Computed values

| Crystal | System | Functional | Remark | Energy change on going from the flat-lying to the heaped or upright form [eV] |
|---|---|---|---|---|
| Pd_4 cluster on the clean TiC(100) surface | before reaction with the surface | PBEsol | the same calculation in r2SCAN+rVV10 missed its lab check | 1.13 |
| Rh_6 cluster on the hydroxylated (-111) surface of monoclinic HfO2 with 2.3 nm⁻² terminal OH and 2.3 nm⁻² bridging OH | before reaction with the surface | r2SCAN+rVV10 | this method missed its lab check | -1.76 |
| supported Al_4 cluster on NH2- and NH-covered β-Si3N4(10-10) (4.5 and 4.5 per nm², respectively) | before reaction with the surface | rev-vdW-DF2 | the same calculation in r2SCAN+rVV10 missed its lab check; may include a change of the surface itself | 0.56 |
| Nb_6 on low-temperature (α) cristobalite SiO2(101), 4.9 F·nm⁻² | before reaction with the surface | r2SCAN+rVV10 | this method missed its lab check; may include a change of the surface itself; rests on an intact structure that is metastable against reacting with the surface | -3.12 |
| Fe_5 cluster on the clean RuO2(110) surface | before reaction with the surface | RPBE | the same calculation in r2SCAN+rVV10 missed its lab check; rests on an intact structure that is metastable against reacting with the surface; the slab's magnetism may be an artefact | -0.33 |
| Sb_4 cluster on 1L-MoTe2 | before reaction with the surface | PBEsol | the same calculation in r2SCAN+rVV10 missed its lab check | -1.75 |
| 5-atom Nb cluster on TiN(111) terminated by a complete O layer at the positions of the next N layer | before reaction with the surface | r2SCAN+rVV10 | this method missed its lab check; a larger cell may hold a lower, longer shape; an idealized termination; the flat form isn't level | -0.74 |
| a 5-atom Nb cluster on hydroxylated α-Al2O3(0001), with 15.3 bridging OH per nm² | unreacted with the surface | rev-vdW-DF2 | the same calculation in r2SCAN+rVV10 missed its lab check; may include a change of the surface itself; rests on an intact structure that is metastable against reacting with the surface | -2.34 |
| Mn6 on S-deficient monolayer MoS2 (freestanding, one S vacancy per 16 top S sites) | before reaction with the surface | r2SCAN+rVV10 | this method missed its lab check; the program warned about an electronic state; its magnetic state differs between methods; the flat form isn't level | -0.60 |
| a 3-atom Au cluster on W(110), with half a layer of O in threefold hollows (2×1) | unreacted with the surface | RPBE | the same calculation in r2SCAN+rVV10 missed its lab check | 0.31 |
| Re_3 cluster on the clean GaN(10-10) surface | before reaction with the surface | PBEsol | the same calculation in r2SCAN+rVV10 missed its lab check | 0.36 |
| Fe_4 on ML 1T-HfS2 | before reaction with the surface | r2SCAN+rVV10 | this method missed its lab check | 0.57 |